| Crystal | Space group | Case | Method | Distance between P and its nearest neighbor Ru in the 0 charge state [Å] | P dopant offset from the lattice site at q = 0 [Å] |
|---|---|---|---|---|---|
| FeSi-type RuSi | P213 | P on Si's site | DD-RSH-CAM | 2.31 | 0.06 |